the dissociation of adsorbed SiH₃CH₃ into adsorbed SiH₂CH₃ and adsorbed H on the Si-terminated (011) surface of PtSi (b < a < c setting) precovered with 15.8 Si per nm² (1.58 nm² surface supercell) was studied in optB88-vdW//rev-vdW-DF2 (remark: the same calculation in rev-vdW-DF2 missed its lab check on clean surfaces' barriers; the surface itself rearranges; the layer rearranges into a lower form than its reference; an adsorbed state may be short-lived; the search may have missed a lower arrangement of the layer), where its reverse barrier height, E_b,rev, from products at infinite separation on the surface equals 2.29 eV. Within r2SCAN+rVV10, the etch step *RuF + *F → RuF2(g) (the Ru is an adatom, and takes F from the terrace) on F-covered RuAl(110) (4.0 F/nm² on the terrace) (surface unit cell of 1.00 nm²) (remark: not checked against measurements; r2SCAN+rVV10's magnetism here may be an artefact; the open-shell product is less sure) is found to have an overall barrier including desorption (largest rise from any state to a later one) of 4.51 eV. Within r2SCAN, an O atom (bonded to 4 In; 2.91 Å from the defect) at an O vacancy holding one H (charge -1; as H on metal; the missing O was bonded to 4 In; nearest metals In at 2.1 Å, In at 2.2 Å, In at 2.3 Å, In at 2.4 Å and Ga at 2.7 Å) in amorphous In-Ga oxide (In:Ga = 2:1) (remark: not checked against measurements; a learned potential made the glass; it may ionize in a larger cell; metals trap two of the electrons, and in HSE06 such forms are almost never as stable as charge +1; without the cell's charged background, about 0.2 eV higher per unit of positive charge; with the core hole its sign may differ) is found to have an O 1s XPS binding energy shift (initial-state approximation) referenced to the mean of all O sites in the defect-free film of 0.60 eV and an initial-state O 1s core-level binding energy shift relative to the same atom in the defect-free structure of 0.19 eV. The reaction Zr* + 4 F* + 4 HNMe2(g) → Zr vacancy + Zr(NMe2)4(g) + 4 HF(g) at a top Zr atom (originally bonded to 6 F) on (-111) surface of β-ZrF₄ (surface unit cell of 1.80 nm²) was studied in rev-vdW-DF2//r2SCAN+rVV10 (remark: r2SCAN+rVV10 missed its lab check on which materials etch), where its overall ΔE per removed atom equals 6.73 eV. The Lu-Li pair (Lu_Hf–Liᵢ) in monoclinic hafnium oxide (lowest-energy configuration for each charge state) was studied in HSE06 (remark: not checked against measurements), where its relaxation volume for q = +1, E_F at the VBM equals 8.6 Å3 and its V_rel (q = +1, E_F = CBM) equals 8.6 Å3. Within PBEsol on HSE06 geometries, the Al-Be pair (AlGa–BeGa) in wurtzite gallium nitride (charge 0, spin 1/2, about Cs symmetry, nucleus: Ga with 4 N at 1.94 to 1.95 Å, 4.39 Å from the atom with the most spin, mean of 2 alike) is found to have a ⁶⁹Ga quadrupolar coupling constant C_Q of 2.23 MHz and a Voronoi atomic spin population ρ of 0.001 electrons. Within ωB97M(2) with measured sublimation enthalpies, the reaction 1/2 [Cu(Me-amd)]2(g) + 1/2 Al(CH3)3(g) → Cu(s) + 1/2 Al(Me-amd)(CH3)2(g) + 1/2 HMe-amd(g) + 1/4 C2H4(g) (HMe-amd: N,N'-dimethylacetamidine, Me-amd: N,N'-dimethylacetamidinate) (remark: the same calculation in ωB97M-V missed its lab check) is found to have a change in enthalpy on reaction, ΔH, at 298 K of -0.73 eV. Within DD-PBE0 on HSE06 geometries, a Pt-for-Si substitution (PtSi) in 4H-silicon carbide (4H polytype, charge -1, spin 3/2, on the hexagonal site of Si, about C3v symmetry, nucleus: Si with 4 C at 1.84 to 1.90 Å, 3.09 Å from the atom with the most spin, mean of 6 alike) is found to have a Voronoi atomic spin population ρ of 0.033 electrons. Within r2SCAN, Si self-diffusion along the Σ3 (112)[1-10] symmetric tilt grain boundary in diamond-cubic Si (charge 0) (remark: not checked against measurements; not relaxed in its magnetic state) is found to have an activation energy in the easiest direction minus the bulk value of -1.50 eV. a P vacancy decorated with F near the interface of a pseudomorphic In₀.₅Ga₀.₅As layer on InP(001) (in the InP, 2.3 Å away from interface 1) was studied in r2SCAN (remark: one site in one model; includes a wider rearrangement of the stack; not checked against measurements), where its E_b(F) at constant q = 0 (vs. free F atom, E_b > 0 means bound) equals 5.28 eV, its fluorine binding energy referenced to the isolated atom (Fermi energy at the center of the In₀.₅Ga₀.₅As bandgap, positive if favorable) equals 4.98 eV and its energy released on binding a free F atom with the Fermi level at the bottom of the In₀.₅Ga₀.₅As conduction band equals 5.08 eV. W migration by the vacancy mechanism in Ti2AlC (P63/mmc) (starting from W on Al's site and a vacancy of Al, whose lowest pair has W moved to Ti's site) was studied in RPBE on r2SCAN geometries (remark: not checked against measurements; activation energies built on it missed their lab check), where its activation energy for migration within the (001) plane equals 1.29 eV and its highest saddle-point energy for solute jumps, relative to the most stable solute–vacancy pair equals 1.28 eV. The N-Zn pair (NO–ZnSn) in rutile tin dioxide (P4₂/mnm, tetragonal) (charge +2, spin 1/2, about C1 symmetry, nucleus: O with 1 N at 1.35 Å and 2 Sn at 2.14 to 2.30 Å, 1.35 Å from the atom with the most spin) was studied in r2SCAN on HSE06 geometries (remark: in a test radical the isotropic part was over 25% off the all-electron value), where its isotropic ¹⁷O HFCC equals -33.1 MHz and its ¹⁷O dipolar hyperfine coupling T (A∥ = a_iso + 2T) equals -32.2 MHz.